1. Sn3GeO8 (C2/m, #12), +3% equibiaxial strain in (001): DFT (PBE) mean electron effective mass 0.16 electron masses
2. Ge3SnZr2O9 (Cmmm, #65), external pressure of 12 GPa: vdW-DF-C09 mean electron effective mass 0.37 electron masses
3. LiCH3Se3 (Pna21, #33): r2SCAN+D3(BJ) (remark: doubtful) mean electron effective mass 4.49 electron masses
4. Mg3Cd2O5 (Immm, #71), +1% equibiaxial strain in (001): DFT (PBE) mean electron effective mass 0.25 electron masses
5. AlB3N2P2 (R3m, #160), external pressure of 3 GPa: DFT (PBEsol) mean electron effective mass 0.40 electron masses
6. SrTi2SnO6 (P4/mmm, #123): r2SCAN meta-GGA (remark: doubtful) mean electron effective mass 0.65 electron masses
7. NaCuTa2O6 (R3), at 2 GPa: mBJ mean electron effective mass 0.76 electron masses
8. HfTiO4 (I41md), +2.25% biaxial strain in the (001) plane, other dimensions held: DFT-LDA mean electron effective mass 1.19 electron masses
9. BaPbZr2O6 (Amm2, #38), -3% equibiaxial strain in (100): GLLB-SC mean electron effective mass 0.76 electron masses
10. GeSi6 (R3m, #160), -1% equibiaxial strain in (0001): GFN1-xTB (tight binding) mean electron effective mass 0.36 electron masses
11. MoW3S2Se6, two-dimensional crystal, biaxial in-plane strain ε = -1%: DFT (PBE) mean electron effective mass 1.19 electron masses
12. GeSi3O8 (C2), +0.8% uniaxial strain along [010]: r2SCAN meta-GGA mean electron effective mass 0.58 electron masses
13. Ge2SeTe, sheet, +2% uniaxial strain in its plane, at right angles to a shortest lattice vector: DFT-LDA mean electron effective mass 0.59 electron masses
14. Sn2SbS2Br3 (Cmc21, #36): DFT (PBE) mean electron effective mass 0.35 electron masses
15. YGa2Al3N6 (P3m1, #156), +1% equibiaxial strain in (11-20): GLLB-SC mean electron effective mass 0.26 electron masses
16. ScGa3O6 (Cm, #8): optB86b-vdW mean electron effective mass 0.29 electron masses
17. 2H-WSe2: GLLB-SC mean electron effective mass 0.46 electron masses
18. Au2PbS3 (Cc), +1% uniaxial strain along [010]: PBE+D3 mean electron effective mass 0.34 electron masses
19. In2GaAl2P5 (Cm): mBJ (remark: doubtful) mean electron effective mass 0.19 electron masses
20. Ba3ZrPb2O9 (P-3m1, #164): r2SCAN meta-GGA mean electron effective mass 0.24 electron masses
21. Sr2TiZrO6 (P4/mmm): r2SCAN meta-GGA (remark: doubtful) mean electron effective mass 0.73 electron masses
22. BaSrZr2O6 (P4/mmm, #123), +0.8% strain applied along the [001] axis: DFT (PBEsol) mean electron effective mass 0.48 electron masses
23. Cu2ScAlO4 (C2/m, #12), +1% strain applied along the [010] axis: r2SCAN meta-GGA mean electron effective mass 0.66 electron masses
24. Sn3S5Se (P3m1, #156): r2SCAN+D3(BJ) mean electron effective mass 0.38 electron masses